First-principles data

With PBE, we obtain for Li2TaSbO6 in P4/m (at 12 gigapascals) a lattice parameter a of 5.276 Å, a c-axis lattice parameter of 3.877 Å, a ρ_calc of 6.348 g cm⁻³, an average nearest-neighbor distance ⟨dNN⟩ of 2.021 Å, a minimum first-shell distance around O of 1.938 Å and a d_max from O to its first coordination shell of 1.962 Å.